ScHfRuZn (P4mm) / DFT-r2SCAN / mean interband ε2 from 800 to 2500 nm 15
NbNiCu (P-6m2) / DFT-r2SCAN / mean interband ε2 from 800 to 2500 nm 27
GaZr2Te4 (P2/m) / r2SCAN+rVV10 / mean interband ε2 from 800 to 2500 nm 9.8
AgAu6Zn2 (P-62m) / DFT-r2SCAN / mean interband ε2 from 800 to 2500 nm 49
Ag8Au3 (C2/m) / DFT-r2SCAN / mean interband ε2 from 800 to 2500 nm 19
ErRuSi (Pnma) / DFT-r2SCAN / mean interband ε2 from 800 to 2500 nm 27
Ca3Au2Ge4 (C2/m) / DFT-r2SCAN / mean interband ε2 from 800 to 2500 nm 23
Pd8CuZn2 (C2/m) / DFT-r2SCAN / mean interband ε2 from 800 to 2500 nm 52